Calculated properties

DFT-r2SCAN gives MoNi5 (space group P-62m) (under an applied pressure of 5 GPa) a density of states N(E) averaged over approximately EF ± 0.2 eV of 1.079 states/eV per atom.
PET-OMat-S (machine-learned potential) predicts that Ti5Au (space group P4/mmm) has a ΔHf of -0.2 eV per atom.
r2SCAN+rVV10 predicts that CaRh2Sn7 (space group I4/mmm) has a ΔHf of -0.4 eV per atom.
r2SCAN+rVV10 predicts that NbVPt14 (space group P-1) (remark: doubtful: it includes the strain energy of another functional's geometry) has a ΔHf of -0.4 eV per atom.
DFT-r2SCAN predicts that CrAs2 (space group Pnn2) (under an applied pressure of 7.5 GPa) has a first-shell As bond distance (max.) of 2.486 Å and a volumetric strain of -6.566 %.
DFT-r2SCAN gives HgGeS (space group Pmn21) a V/N of 25 Å³/atom.
DFT-r2SCAN predicts that ScRhAuSn (space group I-4m2) has a mass density of 10.74 g/cm^3, an average nearest-neighbour interatomic distance of 2.870 Å, an a-axis lattice constant of 4.438 Å and an Au-site bond length averaged over the 12 nearest neighbours of 2.959 Å.
DFT-HSE06 gives MoRhCoCu (space group F-43m) (remark: not the ground state) a density of states N(E) averaged over approximately EF ± 0.2 eV of 0.570 states/eV per atom, a spin polarization ratio near the Fermi energy of 71.55 % and a largest local spin magnetic moment μ_spin of 1.767 μB.